We ran DD-PBE0 on HSE06 geometries on Pd on Ga's site in beta-Ga2O3 in C2/m (charge 0, spin 1/2, on the Ga site with 6 O at a mean 2.00 Å, about C1 symmetry, nucleus: Pd with 6 O at 2.00 to 2.23 Å, part of the defect and with the most spin) and found that its Voronoi spin population of the atom is 0.637 electrons. When a complex of Hf-site Ti and Hf-site Y in monoclinic hafnium(IV) oxide in P2<sub>1</sub>/c, #14 (charge 0, spin 1/2, about C1 symmetry, nucleus: Y with 7 O at 2.15 to 2.46 Å, part of the defect, 4.54 Å from the atom with the most spin) is calculated with DFT-HSE06 (remark: a lower, rearranged state exists), the Voronoi spin population of the atom is 0.005 electrons, the atomic s spin population ρ<sub>s</sub> (PAW sphere) is 0.001 electrons, the l = 1 component of the spin population in the atom's PAW sphere is 0.006 electrons, the d-projected spin magnetization within the atom's PAW sphere is 0.003 electrons and the f-projected spin magnetization within the atom's PAW sphere is 0.001 electrons. We ran DFT-HSE06 on Sn on Ge's site next to a vacancy of Si in zinc-blende SiGe in F-43m (an ordered alloy, charge 0, spin 1, about C3v symmetry, nucleus: Si with 4 Ge at 2.40 Å, 5.99 Å from the atom with the most spin, mean of 6 alike) (remark: the ground state is unsure; probably depends on the cell's size) and found that its Voronoi spin population of the atom is 0.010 electrons and its l = 1 component of the spin population in the atom's PAW sphere is 0.005 electrons. We ran DD-PBE0 on HSE06 geometries on a complex of O-site F and O-site N in theta-aluminum(III) oxide (charge +1, spin 1/2, on the O site with 3 Al at a mean 1.83 Å and the O site with 3 Al at a mean 1.79 Å, about C1 symmetry, nucleus: Al with 4 O at 1.86 to 1.99 Å and 1 N at 1.88 Å, 1.88 Å from the atom with the most spin) and found that its Voronoi spin population of the atom is 0.000 electrons. We ran r2SCAN on HSE06 geometries on La on Zr's site next to Sr on Hf's site in HfZrO4 in Pc (polar orthorhombic phase, Hf and Zr in alternate (001) planes, charge 0, spin 1/2, about C1 symmetry, nucleus: Hf with 7 O at 2.06 to 2.23 Å, 3.19 Å from the atom with the most spin) (remark: the defect's images may have set the spin's place) and found that its Voronoi spin population of the atom is -0.006 electrons. When a complex of Si-site Al and Si-site Mg in 4H-carborundum (4H polytype, charge 0, spin 3/2, on the hexagonal site of Si and the quasi-cubic site of Si, about Cs symmetry, nucleus: C with 3 Si at 1.85 Å and 1 Al at 1.99 Å, 3.03 Å from the atom with the most spin) is calculated with r2SCAN on HSE06 geometries, the Voronoi spin population of the atom is 0.078 electrons. When a complex of a substitutional In dopant and a substitutional S dopant in α-germanium (at the measured lattice, charge 0, spin 1/2, about C3v symmetry, nucleus: Ge with 4 Ge at 2.45 to 2.46 Å, 2.45 Å from the atom with the most spin, mean of 6 alike) is calculated with DD-PBE0 on HSE06 geometries (remark: the cell is far too small for this state; sensitive to the k-mesh), the Voronoi spin population of the atom is 0.014 electrons. We ran r2SCAN on HSE06 geometries on a complex of Zr-site Si and Zr-site Si in monoclinic zirconium(IV) oxide in P2<sub>1</sub>/c, #14 (charge -1, spin 1/2, about C1 symmetry, nucleus: Si with 4 O at 1.64 to 1.67 Å, part of the defect, 5.87 Å from the atom with the most spin) (remark: this charge is never the stable one) and found that its Voronoi spin population of the atom is 0.000 electrons. We ran r2SCAN on HSE06 geometries on an Ir interstitial in beta-trisilicon tetranitride in P6<sub>3</sub>/m, #176 (charge 0, spin 1/2, about C1 symmetry, nucleus: Si with 4 N at 1.72 to 1.77 Å, 2.69 Å from the atom with the most spin) and found that its Voronoi spin population of the atom is -0.004 electrons. We ran r2SCAN on HSE06 geometries on Fe on La's site in hexagonal La2O3 in P-3m1 (charge +2, spin 7/2, about Cs symmetry, nucleus: La with 8 O at 2.35 to 2.85 Å, 4.2 Å from the atom with the most spin) and found that its Voronoi spin population of the atom is -0.010 electrons. We ran DFT-HSE06 on Y on Al's site next to a vacancy of Al in wurtzite AlN in P63mc (charge 0, spin 3/2, about Cs symmetry, nucleus: Al with 4 N at 1.87 to 1.88 Å, 1.88 Å from the atom with the most spin, mean of 2 alike) and found that its Voronoi spin population of the atom is 0.001 electrons, its atomic s spin population ρ<sub>s</sub> (PAW sphere) is -0.003 electrons, its l = 1 component of the spin population in the atom's PAW sphere is -0.005 electrons and its d-projected spin magnetization within the atom's PAW sphere is 0.005 electrons. We ran DFT-HSE06 on C on O's site next to interstitial Li in alpha-quartz SiO2 in P3221 (charge 0, spin 1/2, about C1 symmetry, nucleus: Si with 3 O at 1.61 to 1.63 Å and 1 C at 1.83 Å, 1.83 Å from the atom with the most spin) and found that its Voronoi spin population of the atom is 0.017 electrons, its atomic s spin population ρ<sub>s</sub> (PAW sphere) is -0.005 electrons, its l = 1 component of the spin population in the atom's PAW sphere is -0.004 electrons and its d-projected spin magnetization within the atom's PAW sphere is 0.007 electrons.